Computed values

BaSr in No. 164, (101̄0) surface plane, 7.4 Å thick by DFT-PBEsol → surface formation energy 0.39 J m⁻²
TiMoSTe₃ in No. 156 by r²SCAN50 → calculated largest gap near E_F 2.148 eV, calculated electronic gap between occupied and empty levels 2.148 eV
Ta₅V₅Si₆ in No. 38, neutral Va_Ta center (next to 5 Si, 6 Ta and 4 V), 32-atom cell, μ_i = μ_i(pure element) by DFT (r2SCAN) → formation energy 2.92 eV
manganese aluminum (MnAl) in No. 221, Au_Mn center, 1 out of 16 by WC (remark: doubtful: it includes the strain energy of another functional's geometry) → substitutional energy -0.32 eV
KCNSe in No. 14, (010) surface plane, 3.7 Å thick by DFT (r2SCAN) → calculated minimum direct band gap 4.361 eV
PrB4 in P4/mbm, (100) surface, 3.6 Å film by DFT-PBEsol → total magnetic moment per atom 0.42 Bohr magnetons per atom
Co5Pt2 in C2/m by DFT-PBEsol (remark: without LO-TO splitting) → maximum zone-center phonon frequency (no LO-TO splitting) 245 1/cm
CoNi₃CuAl₅ in No. 99, neutral v_Ni center (site 2 of 3), supercell size: 40 atoms by DFT-PBEsol → density of electronic states g(E) within roughly 0.4 eV on either side of the Fermi level 0.417 states/eV per atom, spin polarization near E_F 2.91 %, total magnetic moment per cell 1.142 μB, largest local magnetic moment (spin contribution) 0.345 μB
La16SiSb11Bi4 in I-42m by vdW-DF-cx → density of electronic states g(E) within roughly 0.4 eV on either side of the Fermi level 0.369 states/eV per atom
β-selenious anhydride by revM06 → calculated largest gap near E_F 7.264 eV, calculated electronic gap between occupied and empty levels 7.264 eV
MgBeZnTe3 in P3m1, neutral Be-on-Zn antisite, 24-atom cell, from the pure elements by DFT (r2SCAN) → formation energy 0.32 eV
InGaAl₂N₄ in No. 121, neutral v_Ga center, supercell size: 32 atoms by PBEsol+D3(BJ) → calculated largest gap near E_F 0.912 eV, calculated electronic gap between occupied and empty levels 0.173 eV
BaGa₄O₇ in No. 31, Cd_Ga center (site 1 of 2), 1 out of 16 by hybrid DFT (HSE06) → substitutional energy 5.03 eV
Zr2AgS4 in I41/amd, Ta substituting for Zr, 1 in 8 by DFT-PBEsol → density of electronic states g(E) within roughly 0.4 eV on either side of the Fermi level 0.358 states/eV per atom
YAlGe in No. 139, neutral v_Al center, supercell size: 30 atoms by DFT (r2SCAN) → average nearest-neighbor outward relaxation at the defect site -0.034 angstrom, largest atomic shift in the host crystal 0.088 angstrom
FeNi6Ag in P4/mmm by DFT-PBEsol → a 3.561 angstrom, c-axis length 7.098 angstrom